First-principles data

Calculations on the band of the Mo-Cl stretch of Cl bonded to Mo (mixed with the Mo-S stretch of SH bonded to Mo; one mode per cell) at the reacting site after the step O-MoOCl3* + H2S → O-MoOCl2(SH)* + HCl (earlier: MoOCl4 binds at O-H and loses Cl as HCl) on (101) surface of α-cristobalite SiO$_{2}$ with 4.9 Q³ silanols/nm² (1.6 nm² surface cell) with r2SCAN+rVV10 (remark: the product may have lower forms) yield a mean bond distance of the stretching bonds of 2.337 Å and a longitudinal Cartesian force constant between the bonded atoms of 9.1 eV/Å².